With PBEsol+SOC, we obtain for CrF6Pb (I4/m) a D(E) averaged from about 0.2 eV below to about 0.2 eV above EF of 0.943 states/eV per atom, a largest atomic spin magnetic moment of 1.899 Bohr magnetons and a maximum absolute local orbital moment of 0.134 Bohr magnetons.

With DFT (r2SCAN), we obtain for AuGeYZn2 (I4mm) (using the CaAuZn2Ge cell parameters) a D(E) averaged from about 0.2 eV below to about 0.2 eV above EF of 0.339 states/eV per atom.

Calculations on Al4Cu2Fe (R-3m) with DFT-PBEsol yield a D(E) averaged from about 0.2 eV below to about 0.2 eV above EF of 0.351 states/eV per atom and a total-energy difference E − E_R3m of -38.64 meV per atom.

Calculations on As2Bi2Hf3Ta (P3m1) (using the Hf3ZrBi2As2 cell parameters) with optB88-vdW yield a D(E) averaged from about 0.2 eV below to about 0.2 eV above EF of 0.393 states/eV per atom.